First-principles data

## the reaction Rh(cod)(Cp)* → Rh(cyclo[CCHCHCHCH])(cod)* + H* on Rh(211) precovered with 11.2 H per nm², 1.78 nm² cell, cod: 1,5-cyclooctadiene
rev-vdW-DF2 results
remark: this method missed its lab check on clean surfaces' barriers
transition-state energy relative to the gas-phase reactant: -1.24 eV
ΔE_a,app (covered − clean), with gas-phase reference states: 1.45 eV

## amorphous In-Ga-Zn oxide (In:Ga:Zn = 2:1:1), Zn atom (bonded to 4 O; to 5 O without the defect; 3.56 Å from the defect) at an O vacancy holding one H (charge -1; as H on metal; the missing O was bonded to 2 In and 1 Ga; nearest metals In at 2.0 Å, In at 2.1 Å, Ga at 2.1 Å, Zn at 2.7 Å and Zn at 3.2 Å)
DFT-r2SCAN results
remark: such values missed their lab check; a learned potential made the glass; it may ionize in a larger cell; metals trap two of the electrons, and in HSE06 such forms are almost never as stable as charge +1
⁶⁷Zn quadrupolar coupling constant C_Q: 38.6 MHz
asymmetry η_Q of the quadrupole coupling tensor: 0.31

## A-type La2O3, C at the La position, N↑ − N↓ equivalent to 1 μB at q = +2 and 0 μB at q = +1
HISS results
remark: the same atoms are lower as another defect; such values missed their lab check
vertical photoluminescence energy for electron capture at charge +2: 3.37 eV

## wurtzite BeO (P63mc), F on O's site next to F on O's site, charge 0
DFT-r2SCAN results
remark: leaves out electrons in basins with no nucleus
Bader charge of one Be atom 2.9 Å from the defect center: 1.73 e
Bader charge of one O atom 3.0 Å from the defect center: -1.73 e
partial charge q from Bader analysis of one Be atom 3.0 Å away from the defect center, the lower in signed value of 2 types there: 1.41 e
Be QTAIM charge (single atom, 3.0 Å from the defect centre, higher-valued of 2 site types there): 1.72 e
Bader charge of one O atom 3.4 Å from the defect center: -1.72 e
average partial charge from Bader analysis of 2 oxygen atoms 3.6 Å away from the defect center: -1.72 e

## amorphous TiO2, reaction Ti-O + H2S → Ti-SH + H-O of one molecule with one Ti-O bond, at one 1.88 Å bond picked for a low transition state, with the attacked Ti bonded to 6 O, and the leaving O to 3 Ti at angles of 94° and 131° to the bond, in the product
r2SCAN+rVV10 results
remark: a learned potential made the glass; other bonds change too; the attacked bond doesn't fully break
leaving-group distance d(Ti–O_lg) at the attacked Ti: 2.11 Å
internuclear distance r between the attacked titanium and the sulfur of the attacking molecule: 2.84 Å
r(S_mol···H_transferred): 2.09 Å
d(O_leaving–H_transferred): 0.99 Å

## AlH3(N(CH3)3) adsorbed on Al/Sc-terminated Al3Sc(111) precovered with 5.2 I per nm², lateral cell area: 1.16 nm²
r2SCAN+rVV10//rev-vdW-DF2 results
remark: the same calculation in rev-vdW-DF2 missed its lab check on clean surfaces; the layer rearranges into a higher form than its reference, and a lower one may exist
energy of adsorption (negative = exothermic): -1.26 eV

## bare W(110), ordered monolayer of the carboxylic acid C13H23F3O2 (R-COOH → RCOO* + ½ H2, R = 12,12,12-trifluorododecyl), 4.72 molecules per nm², 1 per cell
optB88-vdW on rev-vdW-DF2 geometries results
remark: not checked against measurements; a carboxylate has bent over, and binds through its carbon too
reaction energy per molecule relative to the uncoated surface and gas-phase molecules (negative = favorable): -3.63 eV

## In-Ga-Zn oxide (amorphous, 3:1:2 metal atomic ratio), O atom (bonded to 3 In and 1 Zn; 3.67 Å from the defect) at an O vacancy with one H 3.3 Å away (charge -1; as H on metal; the missing O was bonded to 3 In and 1 Zn; the metals nearest to the vacant site are In at 1.7 Å, In at 2.1 Å, In at 2.5 Å, In at 2.7 Å and Zn at 3.7 Å)
DFT-r2SCAN results
remark: not checked against measurements; a learned potential made the glass; it may ionize in a larger cell; metals trap two of the electrons, and in HSE06 such forms are almost never as stable as charge +1; without the cell's charged background, about 0.2 eV higher per unit of positive charge; with the core hole its sign may differ
initial-state chemical shift of the O 1s binding energy from its mean in the defect-free film: -0.41 eV
initial-state O 1s core-level binding energy shift relative to the same atom in the defect-free structure: 0.05 eV

## elementary step HCHO* → CH2* + O* on PF3-covered Mo(110) with 3.6 preadsorbed PF3 per nm², lateral cell area: 1.12 nm²
rev-vdW-DF2 results
remark: this method missed its lab check on clean surfaces' barriers; any barrier to entering the layer is left out
transition-state energy relative to the gas-phase reactant: -2.00 eV

## the reaction BH2OC(CH3)(CHC(CH3)(O))* → acac* + BH2* on Co(0001), acac: acetylacetonate
harmonic transition-state theory on optB88-vdW//rev-vdW-DF2 results
remark: the same calculation in rev-vdW-DF2 missed its lab check on barriers; a lower, chelated state may have been missed
log10 k_f(200 °C) in s⁻¹: 4.9
log10 k_f(300 °C) in s⁻¹: 6.4
log10 k_f(400 °C) in s⁻¹: 7.4

## the second transition state in the aqueous oxidation of the Si-Si bond of Si(SiH3)2(OH)-SiH3 (a cluster model of silicon) by H2O2, 4 further explicit waters, etchant at 1 mol/L, multistep oxidation; at this point: Si-O forms, Si-Si breaks, O-O breaks and H transfer
ωB97M-V/SMD//B3LYP-D4 results
bond order (Wiberg) of the Si–Si linkage to the departing fragment: 0.72
IAO net charge q(Si) of the central atom: 0.74 e
leaving-silicon IAO charge: 0.25 e

## a shorted capacitor of polar (Pca21) Hf0.5Zr0.5O2 (001) between N-ended TiN(111) electrodes, 8 cation planes thick, ordered alloy, rock-salt TiN strained to fit the film, abrupt single-domain model, polarization counted from cubic fluorite, with 1 O added for each outermost cation at its top interface, polarized away from the top interface, at the interface that the polarization points away from
r2SCAN+rVV10 results
remark: not checked against measurements; an electrode reconstructed
N_contacts/A for O(film)–N(electrode): 1.3 per nm²
minimum O(film)–N(electrode) interatomic distance d_min: 1.22 Å
average length of interfacial contacts between O atoms of the film and N atoms of the electrode: 1.22 Å
N_contacts/A for O(film)–Ti(electrode): 18.9 per nm²
minimum O(film)–Ti(electrode) interatomic distance d_min: 1.71 Å
average length of interfacial contacts between O atoms of the film and Ti atoms of the electrode: 1.91 Å